Computed values

Crystal, System, Theory, Remark, Molybdenum–hydrogen bond length [Å], Shortest Mo–Mo bond length [Å], max. Mo-Mo bond distance [Å], Mo–S bond length to the adsorbate [Å]
uncovered (110) face of molybdenum, "surface Mo atom (bonded to H and 10 Mo, and to S of the adsorbate; 0.1 Å above the adsorbate-free surface's top heavy atom) beside reacted MeSH (split into CH3S (on Mo) and H (on Mo)), surface concentration Γ = 0.89 nm⁻²", r²SCAN+rVV10, other products may be lower, 1.91, 2.70, 3.17, 2.46